Calculated properties

| Formula | Space group | Method | Electronic density of states near the Fermi level (within about 0.4 eV) [states/eV per atom] |
|---|---|---|---|
| 1T-TiTe2 | - | LDA | 0.572 |
| LaRhAl11 | P-1 | PBEsol | 0.408 |